Relaxed structures from a DFT study of the aqueous oxidation of the Si-H bond of SiH2(CH3)-H (a cluster model of hydrogen-rich SiC or SiCO) by peracetic acid; 3 further explicit waters

They can include metastable forms and fragments. Learned potentials proposed many of the starting structures.

The reactants' complex (3 C, 16 H, 6 O and 1 Si atoms, singlet), relaxed in B3LYP-D4 in a continuum of water:
26
pbc="F F F"
C 1.833 -0.514 -0.578
Si 2.049 1.25 -1.156
H 3.452 1.491 -1.592
O -2.341 -0.87 0.9
O -2.117 -1.212 -0.471
C -1.789 -0.148 -1.234
C -1.611 -0.557 -2.664
O -1.651 0.977 -0.798
O -0.333 -2.023 2.089
O -0.818 1.9 1.722
O 1.008 0.201 2.834
H 2.532 -0.738 0.244
H 2.031 -1.219 -1.402
H 0.81 -0.686 -0.212
H 1.743 2.217 -0.069
H 1.161 1.557 -2.308
H -1.159 1.51 0.888
H -1.893 -1.603 -2.834
H -2.216 0.11 -3.296
H -0.552 -0.409 -2.928
H -1.567 -1.344 1.36
H 0.215 -1.258 2.414
H -0.425 2.745 1.456
H -0.603 -2.508 2.884
H 1.84 0.27 2.342
H 0.402 0.862 2.411

The products' complex (3 C, 16 H, 6 O and 1 Si atoms, singlet), relaxed in B3LYP-D4 in a continuum of water:
26
pbc="F F F"
C -2.232 -0.117 0.152
Si -1.963 -1.759 -0.676
H 0.316 -1.074 -2.465
O -0.375 -1.995 -1.12
O 0.972 1.999 0.224
C 0.599 1.693 1.45
C -0.255 2.74 2.102
O 0.909 0.638 2.006
O 0.778 -0.456 -3.082
O 1.578 -1.652 0.702
O 2.472 0.314 -1.061
H -1.698 -0.073 1.114
H -1.875 0.71 -0.483
H -3.307 0.034 0.349
H -2.397 -2.861 0.226
H -2.725 -1.858 -1.946
H 0.324 -1.924 -0.416
H -0.407 2.509 3.163
H -1.23 2.763 1.588
H 0.203 3.733 1.985
H 1.945 0.087 -1.868
H 1.165 -1.023 -3.767
H 1.357 -0.864 1.257
H 1.858 -2.352 1.31
H 1.557 1.289 -0.224
H 2.43 -0.502 -0.52

An intermediate (3 C, 16 H, 6 O and 1 Si atoms, singlet), relaxed in B3LYP-D4 in a continuum of water:
26
pbc="F F F"
C 0.826 1.815 0.635
Si -1.013 2.232 0.521
H -1.799 2.632 1.737
O -1.58 0.48 1.331
O -1.147 -0.629 0.505
C -0.567 -1.63 1.145
C -0.488 -1.613 2.634
O -0.115 -2.541 0.439
O -1.352 -0.087 -2.668
O 0.438 -1.793 -1.982
O 2.612 -0.452 -1.648
H 1.041 0.762 0.868
H 1.32 2.074 -0.318
H 1.29 2.441 1.416
H -1.723 1.77 -0.722
H -0.825 3.684 0.009
H 0.167 -2.134 -1.06
H 0.113 -0.748 2.954
H -0.03 -2.545 2.984
H -1.492 -1.486 3.064
H -1.116 0.426 -3.458
H -1.465 0.575 -1.957
H 1.314 -1.278 -1.853
H -0.272 -1.108 -2.272
H 3.368 -1.009 -1.401
H 2.495 0.161 -0.903
